Gd2FeIn8 [P4/mmm] was studied in PBE+U, where its formation energy equals -0.3 eV per atom. Within DFT-PBEsol, CoCu [P-6m2] is found to have a density of 9.312 g/cm³, a mean distance to the nearest neighbour of 2.461 Å, a lattice constant a of 2.461 Å, a lattice constant c of 4.166 Å and a mean distance from the Cu site to its 12 nearest neighbours of 2.491 Å.